Calculated properties

* IrAl (Pm3̄m, No. 221), random vacancies on the Al sublattice, c = 2.8/100 per lattice site, or 6% relative to Al sites only: r²SCAN on PBEsol geometries density of states at the Fermi level 0.091 states/(eV atom)
* WSi2 (I4/mmm), free-standing 1.82 nm thick (110) film, 8 atomic layers: r2SCAN density of states at the Fermi level 0.385 states/(eV atom)